Calculated properties

NdCo2P2 (space group I4/mmm), (101) surface, 7.1 Å film; DFT-PBEsol; vacuum work function 4.47 eV
SrTeF$_{6}$(1 0 0) (space group C2/m), 8.9 Å film; HISS+SOC; valence band maximum below the vacuum level 8.88 eV
HfTiN$_{2}$Se (space group C2/m); DFT-HSE06 (remark: doubtful: it includes the strain energy of another functional's geometry); E$_{f}$ -1.58 eV atom⁻¹
In3GaAl4N8 (space group P3m1), O substituting for N (site 2 of 8), 1 in 32; DFT (LDA) (remark: doubtful: it includes the strain energy of another functional's geometry); substitution energy -1.68 eV
α-gallium oxide(11$\bar{2}$0) (space group R$\bar{3}$c), 10.0 Å film; DFT-HSE06; average nearest-neighbor distance ⟨d$_{NN}$⟩ 1.889 angstrom; film thickness t from the outermost nuclear positions 9.496 angstrom; minimum nearest-neighbour distance 1.800 angstrom
Sr$_{2}$PAt (space group R$\bar{3}$m), neutral At-on-P antisite defect ($\mathrm{At_{P}}$), 28-atom cell; DFT-r2SCAN; average outward relaxation of the first-neighbor shell around the defect 0.349 angstrom; largest host-atom relaxation distance 0.353 angstrom
ThOHCl (space group R$\bar{3}$m), neutral O vacancy ($\mathrm{V_{O}}$), 32-atom cell, from the pure elements; MACE-MPA-0+D3(BJ) (machine-learned potential); energy of formation 6.83 eV
Ta$_{12}$IrRh$_{3}$ (space group Fm$\bar{3}$); DFT-r2SCAN; ρ 16.30 g/cm3; average nearest-neighbor distance ⟨d$_{NN}$⟩ 2.647 angstrom; lattice constant a 10.29 angstrom; mean nearest-neighbour (NN) distance of iridium for a coordination number of 12 2.872 angstrom; mean nearest-neighbour (NN) distance of rhodium for a coordination number of 12 2.877 angstrom
Zr$_{2}$Nb$_{2}$Pd (space group I4/mmm), neutral Zr-on-Pd antisite defect ($\mathrm{Zr_{Pd}}$), 25-atom cell; HSEsol; electronic density of states near the Fermi level (within about 0.4 eV) 0.822 states/eV per atom
YPtP (space group P-6m2), (11-20) surface, 8.2 Å film; PET-MAD-S 1.6 (machine-learned potential); surface energy 1.52 J m⁻²
Al4NP3 (space group R3m); DFT-r2SCAN; lattice constant a 3.688 angstrom; length of lattice vector c 36.38 angstrom
IrPdCo$_{2}$Si$_{2}$ (space group P4mm); DFT-r2SCAN; calculated energy gap 0.00 eV
Ca$_{3}$Pd$_{2}$Sn$_{3}$ (space group P$\bar{1}$), neutral Ca vacancy ($\mathrm{V_{Ca}}$) (14-fold site), 32-atom cell; DFT-r2SCAN (remark: doubtful: the average over energy may be far from the value at the Fermi level itself, and can even change the other way); electronic density of states near the Fermi level (within about 0.4 eV) 0.422 states/eV per atom
Mg$_{7}$ZnO$_{8}$ (space group P4/mmm), neutral O vacancy ($\mathrm{V_{O}}$) (site 3 of 4), 32-atom cell, from the pure elements; SevenNet-0+D3(BJ) (machine-learned potential); energy of formation 6.17 eV
K3InBr4 (space group I4/mmm), neutral Br vacancy (next to 1 In and 5 K), 32-atom cell; DFT-HSE06; calculated max. energy gap near E$_{F}$ 1.957 eV; calculated energy separation between the highest filled and lowest empty states 0.989 eV; total spin magnetic moment of the cell 1 μ_B; largest on-site spin moment 0.260 μ_B
Li5AgV2S6Se2 (space group Cm); DFT-HSE06; hole effective mass m$_{h}$* harmonically averaged over directions 1.527 m_e; optical transition energy (median) 5.914 eV
YRh$_{2}$GaSi (space group P4/nmm), neutral Ga self-interstitial ($\mathrm{Ga_{i}}$), 30-atom cell, from the pure elements; rev-vdW-DF2 (remark: doubtful: it includes the strain energy of another functional's geometry); energy of formation 2.23 eV
TaNiPdAu (space group F222); DFT-r2SCAN; polycrystalline transverse sound velocity 2.040 km/s; θ$_{D}$ from elastic constants 278.6 K
ScRhZn$_{4}$ (space group F$\bar{4}$3m), neutral Sc-on-Rh antisite defect ($\mathrm{Sc_{Rh}}$), 24-atom cell; DD-r²SCANH; calculated energy separation between the highest filled and lowest empty states 0.000 eV; largest on-site spin moment 0.556 μ_B
Sc2GaAl2N5 (space group R3m), neutral Sc vacancy (site 2 of 2), 40-atom cell; DFT-r2SCAN (remark: doubtful: the moment doesn't fit the electron count, so bands are partly filled on this k-mesh); total spin magnetic moment of the cell 2.133 μ_B; largest on-site spin moment 0.321 μ_B
RhPt$_{2}$Al$_{3}$(1 1 0) (space group P4/mmm), 6.2 Å film; DFT-PBEsol; surface energy 1.70 J m⁻²
Ru2PtNiAl4 (space group P4/mmm), Li substituting for Ni, 1 in 4; DFT-r2SCAN; substitution energy 0.92 eV
Cd2HgZn2S5 (space group Cm), neutral Zn vacancy (site 1 of 2), 30-atom cell; DFT-PBEsol (remark: doubtful: the moment doesn't fit the electron count, so bands are partly filled on this k-mesh); total spin magnetic moment of the cell 0.504 μ_B; largest on-site spin moment 0.054 μ_B
Pt$_{2}$Ag$_{3}$(0 0 1) (space group I4/mmm), 10.3 Å film; r²SCAN+SOC (remark: doubtful: it includes the strain energy of another functional's geometry); surface energy 1.14 J m⁻²
ScHfZr$_{2}$N$_{4}$ (space group P2/m), neutral Sc vacancy ($\mathrm{V_{Sc}}$), 32-atom cell, from the pure elements; DFT-PBEsol; energy of formation 4.17 eV
In$_{3}$Ga$_{4}$As$_{2}$Sb$_{5}$ (space group P1), neutral As vacancy ($\mathrm{V_{As}}$) (next to 3 Ga and 1 In), 28-atom cell, from the pure elements; DFT-r2SCAN; energy of formation 2.70 eV
ilmenite cadmium metastannate, Lu on the Sn site ($\mathrm{Lu_{Sn}}$), 1 in 8; DFT-r2SCAN; total spin magnetic moment of the cell 1 μ_B; largest on-site spin moment 0.092 μ_B
Nb2Cr3Si (space group P63/mmc), neutral Nb vacancy, 36-atom cell; DFT-HSE06; electronic density of states near the Fermi level (within about 0.4 eV) 0.458 states/eV per atom
In3Al2P4As (space group C2), (100) surface, 18.2 Å film; WC (remark: doubtful: it includes the strain energy of another functional's geometry); surface energy 1.35 J m⁻²
CuAl$_{2}$AsSe$_{2}$ (space group I$\bar{4}$m2), Sb on the Se site ($\mathrm{Sb_{Se}}$), 1 in 10; DFT-PBEsol; calculated max. energy gap near E$_{F}$ 0.471 eV; calculated energy separation between the highest filled and lowest empty states 0.000 eV
MgCo$_{2}$B$_{2}$(1 0 0) (space group I4/mmm), 6.9 Å film; SCAN+rVV10; electronic density of states near the Fermi level (within about 0.2 eV) 0.295 states/eV per atom
NiCu$_{2}$(0001) (space group P$\bar{3}$m1), 18.4 Å film; WC; electronic density of states near the Fermi level (within about 0.2 eV) 0.609 states/eV per atom